Computed values

| Compound | Space group | Case | Method | Remark | Result |
|---|---|---|---|---|---|
| reaction Ru(acac)3* → Ru(CH3C(O)CHC(CH2)O)(acac)2* + H* on Ru(0001) precovered with 7.5 H per nm² | - | 1.59 nm² cell, acac: acetylacetonate | RPBE//rev-vdW-DF2 | any barrier to entering the layer is left out | TS energy vs. gas-phase reactant 1.81 eV |
| Cd (single atom) / free-standing pristine 1L 1H-MoSe2 | - | - | rev-vdW-DF2 on r2SCAN+rVV10 geometries | not checked against measurements | barrier to cross the sheet from its landing position 5.49 eV |
| amorphous TiO2 with 4.1 OH per nm² | - | reaction O-H* + Hf(MeCp)2Me2 → O-Hf(MeCp)Me2* + MeCpH (Hf(MeCp)2Me2 = dimethylbis(methylcyclopentadienyl)hafnium), 1.46 nm² cell | rev-vdW-DF2//r2SCAN+rVV10 | not checked against measurements; one patch of a glass that a learned potential made | reaction energy between isolated reactants and isolated products -0.52 eV |
| 4H-SiC | P63mc | vacancy of Si, 4H polytype, charge -3, spin 1/2, on the quasi-cubic site of Si, about Cs symmetry, nucleus: C with 3 Si at 1.83 to 1.84 Å, with the most spin | HSE06 | - | A(¹³C) principal value (smallest in magnitude) 57.3 MHz; principal ¹³C hyperfine coupling constant of intermediate magnitude 57.3 MHz; largest-magnitude principal value of the ¹³C hyperfine tensor 231 MHz; core-polarization contribution to the ¹³C isotropic hyperfine coupling constant -66.5 MHz |
| amorphous InGaZnO4 | - | O atom (bonded to 2 In, 1 Ga and 1 Zn at 1.94 to 2.19 Å), defect-free, quenched sample 5 | r2SCAN | such values missed their lab check; a learned potential made the glass | ¹⁷O quadrupolar coupling constant C_Q 2.10 MHz; electric field gradient asymmetry parameter 0.40 |
| amorphous oxide of In and Zn in the atomic ratio 2:1 | - | O atom (neighbours In at 2.13 Å (which has 6 O), In at 2.18 Å (3 O), In at 2.22 Å (5 O), In at 2.32 Å (5 O); 2.04 Å from the defect) at an O vacancy holding one H (charge -1; as H on metal; the missing O was bonded to 3 In and 1 Zn; nearest metals In at 1.8 Å, In at 2.0 Å, Zn at 2.1 Å, In at 3.2 Å and In at 3.4 Å) | r2SCAN | not checked against measurements; a learned potential made the glass; it may ionize in a larger cell; metals trap two of the electrons, and in HSE06 such forms are almost never as stable as charge +1; includes a lasting rearrangement of the glass; without the cell's charged background, about 0.2 eV higher per unit of positive charge; with the core hole its sign may differ | initial-state chemical shift of the O 1s binding energy from its mean in the defect-free film -0.01 eV; ΔEB(O 1s, initial state) with respect to the same site in the defect-free cell 0.46 eV |
| conversion of adsorbed Mo(NH)Cl2 to adsorbed Mo(HCl)NCl on Mo/N-terminated β-Mo2N(001) | - | - | r2SCAN+rVV10//rev-vdW-DF2 | this method puts whole depositions too far uphill | energy change of the surface reaction, each species adsorbed on its own 1.95 eV |
| gas-phase dissociative ionization e⁻ + MoO(Me-amd) → Mo(Me-amd)⁺ + O + 2 e⁻ | - | Me-amd: N,N'-dimethylacetamidinato | CCSD(T)//ωB97X-D3(BJ) | not checked against measurements; some of this molecule's thresholds have a large triples correction | 0 K thermochemical limit for the reaction 12.55 eV |
| Hf(NEtMe)4 adsorbed on dried amorphous SiO2, with strained, exposed Si and 1.4 free OH per nm² | - | 0.69 intact molecules per nm² | RPBE-D3//r2SCAN+rVV10 | the same calculation in r2SCAN+rVV10 missed its lab check; one small patch, and a learned potential made the glass; the surface is metastable, as it has a lower form; at best metastable, as a reacted form is lower in r2SCAN+rVV10 | ΔE_ads (negative means binding) -1.60 eV |
| interstitial hydrogen in amorphous indium gallium zinc oxide (In:Ga:Zn = 3:1:2) | - | EF = E_CBM, μ = ½E(H2) | DD-PBE0 | a learned potential made the glass; not checked against measurements | site-to-site standard deviation of the formation energy in charge state +1 0.21 eV; standard deviation of E_form across sites for q = -1 (only the hydride included at q = -1) 0.33 eV |
| amorphous Al2O3 surface at a coverage of 7.2 OH per nm² | - | C atom (bonded to 3 H and F) of intact adsorbed CH3F, surface coverage 0.90 nm⁻² | HSE06 ΔSCF on r2SCAN+rVV10 geometries | its lab check passed, but had no case like this; one small patch, and a learned potential made the glass; the surface is metastable, as it has a lower form; less sure, as electrons probably drifted into a level that the hole pulls down | C 1s XPS peak position on a binding-energy scale zeroed at the adsorbate-free surface's vacuum level and calibrated with one measured line 293.36 eV |
| coordination change from octahedral [SiF5(H2O)]⁻ to trigonal bipyramidal [SiF5]⁻ in aqueous medium (spin multiplicity 1 for both) | - | liquid water as the balancing species | r2SCAN-D4/SMD//B3LYP-D4 with no outer waters | not checked against measurements | standard Gibbs free energy change at 25 °C -5.9 kJ mol⁻¹ |